| Formula | System | Theory | Remark | Zr 3d5/2 XPS binding energy referred to the vacuum level of the surface before adsorption and calibrated to a single measured peak [eV] |
|---|---|---|---|---|
| hydroxylated m-ZrO2(-111) at a bridging OH coverage of 4.5 nm⁻² | surface Zr atom (bonded to 6 O, and to N of the adsorbate; 1.5 Å below the adsorbate-free surface's top heavy atom; one of 2 alike) beside the adsorbed product of the step O-H* + ZrCp(NMe2)3 → O-Zr(C5H5)(NMe2)2* + HNMe2, surface coverage 0.75 nm⁻² | HSE06 ΔSCF on r²SCAN+rVV10 geometries | its lab check passed, but had no case like this; its calibration, in a metal, may not carry over; the product may have lower forms; less sure for a transition metal in a compound | 186.07 |